Compound  System  Method  Remark  Result
wurtzite ZnO with Zr on 4.17% of the cation sites and compensating vacancies on 4.17% of the cation sites  stress-free, one quasi-random Zn44Zr2O48 cell  HSE  this method missed its lab check  computed electronic band gap (counting any defect levels) 2.25 eV
P42/nmc tetragonal Hf0.75Zr0.25O2 containing 3.12% titanium on the metal sites  zero external stress, random alloy modelled by one Hf23Zr8TiO64 SQS  HSE06 on r²SCAN+rVV10 geometries  not checked against measurements  computed electronic band gap (counting any defect levels) 5.23 eV
Al/P co-substituted HfO2 (monoclinic, P21/c) with cation fractions of 9.38% and 9.38%, respectively  zero external stress, random alloy modelled by one Hf26Al3P3O64 SQS  DFT-LDA  not checked against measurements  computed electronic band gap (counting any defect levels) 3.79 eV
polar Pca2₁ phase of ZrO2 with 6.25 cat.% Er and compensating vacancies on 1.56% of O sites  (001) film, 0% biaxial strain, Zr30Er2O63 SQS cell, homogeneous polarization switching via the tetragonal phase  HSE06 on r²SCAN+rVV10 geometries  4f levels left out  computed electronic band gap (at the transition state) 5.22 eV
antipolar Pbca phase of ZrO2 with Ca substituted on 6.25% of the cation sites and 3.12% of the O sites vacant for charge compensation  coherent with the (001) plane of the polar phase at -2% biaxial strain, in its own most stable orientation, one SQS supercell (Zr30Ca2O62)  HSE06 on r²SCAN+rVV10 geometries  not checked against measurements  computed electronic band gap (counting any defect levels) 5.13 eV
polar Pca2₁ phase of HfO2 with 6.25 cat.% In and compensating vacancies on 1.56% of O sites  coherent with the (111) plane of the polar phase at -2% biaxial strain, in its own most stable orientation, one SQS supercell (Hf30In2O63)  r²SCAN+rVV10  not checked against measurements  computed electronic band gap (counting any defect levels) 3.94 eV
antipolar orthorhombic (Pbca) HfO2 with Ce on 12.5% of the cation sites  clamped to the polar phase's (111) plane at -2% biaxial strain, in its own lowest orientation, one quasi-random Hf28Ce4O64 cell  HSE06 on r²SCAN+rVV10 geometries  not checked against measurements  computed electronic band gap (counting any defect levels) 4.10 eV
wurtzite-type Al0.75Sc0.25N containing O at 6.25% of anion sites and charge-balancing cation vacancies at 2.08% of cation sites  (0001)-oriented film at -3% epitaxial strain, biaxial, one Al35Sc12N45O3 special quasirandom structure, uniform switching through the hexagonal layered (h-BN-type) phase  HSE06 on r²SCAN+rVV10 geometries  -  computed electronic band gap (at the transition state) 3.21 eV
polar orthorhombic (Pca21) Hf0.5Zr0.5O2 with Sr on 6.25% of the cation sites and Ta on 12.5% of the cation sites  stress-free, one quasi-random Hf13Zr13Ta4Sr2O64 cell, uniform polarization reversal through the tetragonal structure  HSE06 on r²SCAN+rVV10 geometries  -  computed electronic band gap (at the transition state) 5.24 eV
anatase TiO2 with 1 Y for Ti and 1 V for Ti in 16 formula units  lowest arrangement found, stress-free, space group P1  DD-PBE0 on r²SCAN+rVV10 geometries  not checked against measurements  computed electronic band gap 3.39 eV
polar Pca2₁ phase of HfO2 with 6.25 cat.% Ca and compensating vacancies on 3.12% of O sites  (001) film, -2% biaxial strain, Hf30Ca2O62 SQS cell, homogeneous polarization switching via the tetragonal phase  HSE06 on r²SCAN+rVV10 geometries  -  computed electronic band gap (at the transition state) 5.42 eV
polar orthorhombic (Pca21) ZrO2  (101) film at -2% biaxial strain, lowest unconstrained path found for polarization reversal in 32 formula units  HSE06 on r²SCAN+rVV10 geometries  -  computed electronic band gap (at the transition state) 5.54 eV
ferroelectric orthorhombic ZrO2 (space group Pca21) with 1.56% of the anion sites occupied by Se  stress: 0, cell: Zr32O63Se, polarization reversal path: lowest found without constraints, formula units switched: 32  HSE06 on r²SCAN+rVV10 geometries  -  computed electronic band gap (at the transition state) 4.05 eV
antipolar Pbca phase of ZrO2 with La substituted on 12.5% of the cation sites and 3.12% of the O sites vacant for charge compensation  coherent with the (001) plane of the polar phase at +2% biaxial strain, in its own most stable orientation, one SQS supercell (Zr28La4O62)  GGA-PBEsol  not checked against measurements  computed electronic band gap (counting any defect levels) 3.67 eV
vacancy-compensated Ge-doped zinc-blende ZnO (Ge on 4.17% and vacancies on 4.17% of cation sites)  zero external stress, random alloy modelled by one Zn44Ge2O48 SQS  HSE06 on r²SCAN+rVV10 geometries  this method missed its lab check  computed electronic band gap (counting any defect levels) 2.11 eV
wurtzite-structure Zn0.67Mg0.33O with 8.33% cation-site occupancy by gallium and 4.17% charge-compensating metal-site vacancies  zero external stress, random alloy modelled by one Zn26Mg16Ga4O48 SQS  HSE  this method missed its lab check  computed electronic band gap (counting any defect levels) 2.65 eV
tetragonal (P42/nmc) Hf0.5Zr0.5O2 with Sc on 9.38% of the cation sites and P on 9.38% of the cation sites  stress-free, one quasi-random Hf13Zr13Sc3P3O64 cell  HSE  not checked against measurements; the tetragonal cell is distorted, and is tetragonal only on average  computed electronic band gap (counting any defect levels) 5.69 eV
rock salt AlN with Li on 4.17% of the cation sites and P on 4.17% of the cation sites  stress-free, one quasi-random Al44Li2P2N48 cell  DFT-LDA  the same calculation in HSE06 missed its lab check  computed electronic band gap (counting any defect levels) 2.58 eV
polar orthorhombic (Pca21) HfO2 with La on 6.25% of the cation sites and compensating vacancies on 1.56% of the O sites  clamped to the polar phase's (111) plane at -2% biaxial strain, in its own lowest orientation, one quasi-random Hf30La2O63 cell  r²SCAN  not checked against measurements  computed electronic band gap (counting any defect levels) 4.23 eV
wz-AlN:Li,P with 16.7% Li and 16.7% P as percentages of all cation sites  zero external stress, random alloy modelled by one Al32Li8P8N48 SQS  HSE06 on r²SCAN+rVV10 geometries  this method missed its lab check  computed electronic band gap (counting any defect levels) 1.45 eV
Ga-La codoped zincblende AlN with 4.17% and 4.17% of the cations replaced, respectively  zero external stress, random alloy modelled by one Al44Ga2La2N48 SQS  HSE06 on r²SCAN+rVV10 geometries  this method missed its lab check  computed electronic band gap (counting any defect levels) 3.99 eV
polar orthorhombic HfO2 (Pca2₁) with N on 3.12% of anion sites, charge-compensated by vacancies on 1.56% of O sites  (111)-oriented film under -2% in-plane biaxial strain, Hf32O61N2 cell, homogeneous switching through the tetragonal structure  HSE06 on r²SCAN+rVV10 geometries  the tetragonal structure is distorted  computed electronic band gap (at the transition state) 5.10 eV
polar orthorhombic (Pca21) HfO2 with Tb on 18.8% of the cation sites and compensating vacancies on 4.69% of the O sites  stress-free, one quasi-random Hf26Tb6O61 cell  HSE06 on r²SCAN+rVV10 geometries  not checked against measurements; the polar phase is strongly distorted; 4f levels left out  computed electronic band gap (counting any defect levels) 5.72 eV
wurtzite AlN alloyed with Ti at 8.33% of the metal sites and C at 8.33% of the non-metal sites  unstressed, one Al44Ti4C4N44 SQS, uniform polarity inversion across the flat-layer hexagonal state  HSE06 on r²SCAN+rVV10 geometries  -  computed electronic band gap (at the transition state) 2.77 eV
(Mg, Ti) co-doped layered hexagonal GaN with 16.7% Mg and 16.7% Ti on the cation sites, layers held flat  0% biaxial strain relative to the wurtzite phase's (0001) plane, one Ga32Mg8Ti8N48 SQS cell  HSE06 on r²SCAN+rVV10 geometries  this method missed its lab check  computed electronic band gap (counting any defect levels) 2.19 eV
Ca,Nb co-doped antipolar orthorhombic Pbca HfO2 with 3.12% Ca and 6.25% Nb on the cation sites  zero external stress, random alloy modelled by one Hf29Nb2CaO64 SQS  HSE06 on r²SCAN+rVV10 geometries  not checked against measurements  computed electronic band gap (counting any defect levels) 4.68 eV
scandium and vanadium co-doped o-HfO2 (Pbcn), dopant contents 3.12% Sc and 3.12% V of cation sites  zero external stress, random alloy modelled by one Hf30ScVO64 SQS  r²SCAN  not checked against measurements  computed electronic band gap (counting any defect levels) 2.49 eV
wurtzite-type AlN containing O at 6.25% of anion sites and charge-balancing cation vacancies at 2.08% of cation sites  (0001) film at -1% biaxial strain, Al47N45O3 cell, uniform polarization reversal through the layered hexagonal structure  HSE06 on r²SCAN+rVV10 geometries  -  computed electronic band gap (at the transition state) 5.05 eV
rock-salt MgO with 4 Ga for Mg and 2 Mg vacancies in 16 formula units  lowest arrangement found, stress-free, space group C2/m  HSE06 on r²SCAN+rVV10 geometries  not checked against measurements  computed electronic band gap 5.57 eV
Ba-doped monoclinic Hf0.75Zr0.25O2 (P21/c) with Ba on 6.25% of cation sites and charge-compensating vacancies on 3.12% of O sites  zero external stress, random alloy modelled by one Hf23Zr7Ba2O62 SQS  HSE06 on r²SCAN+rVV10 geometries  not checked against measurements  computed electronic band gap (counting any defect levels) 5.44 eV
layered hexagonal (held flat) AlN with Be on 25% of the cation sites and Si on 25% of the cation sites  stress-free, one quasi-random Al24Be12Si12N48 cell  HSE06 on r²SCAN+rVV10 geometries  this method missed its lab check  computed electronic band gap (counting any defect levels) 3.33 eV
wz-Al0.67Sc0.33N:Zn,Si with 8.33% Zn and 8.33% Si as percentages of all cation sites  zero external stress, single Al24Sc16Si4Zn4N48 SQS cell, lowest-lying free (unconstrained) switching path found, 48-f.u. cell  HSE06 on r²SCAN+rVV10 geometries  -  computed electronic band gap (at the transition state) 3.54 eV